Calculated properties

Bi3Ba5O11 (Amm2) by r2SCAN => 2p orbital population per O atom (occupied states) 5.1, E_F-referenced center of mass of the occupied O 2p partial DOS -3.42 eV
NdAsS (Pnma) by r2SCAN => 5d orbital population per Nd atom (occupied states) 1.9, 4s orbital population per As atom (occupied states) 1.7, E_F-referenced center of mass of the occupied As 4s partial DOS -10.68 eV, 4p orbital population per As atom (occupied states) 3.4, E_F-referenced center of mass of the occupied As 4p partial DOS -2.95 eV, 3p orbital population per S atom (occupied states) 4.7
Ga2Ag2Ba3 (C2/m) by r2SCAN => 5p orbital population per Ba atom (occupied states) 6.0, E_F-referenced center of mass of the occupied Ba 5p partial DOS -14.22 eV, 4d orbital population per Ag atom (occupied states) 9.9, E_F-referenced center of mass of the occupied Ag 4d partial DOS -4.85 eV, 4s orbital population per Ga atom (occupied states) 1.4, E_F-referenced center of mass of the occupied Ga 4s partial DOS -6.17 eV
Ir12Sc2P7 (P-6) by r2SCAN => 3d orbital population per Sc atom (occupied states) 1.9, E_F-referenced center of mass of the occupied Sc 3d partial DOS -3.06 eV, 5d orbital population per Ir atom (occupied states) 7.9, E_F-referenced center of mass of the occupied Ir 5d partial DOS -3.88 eV, 3p orbital population per P atom (occupied states) 3.4, E_F-referenced center of mass of the occupied P 3p partial DOS -6.49 eV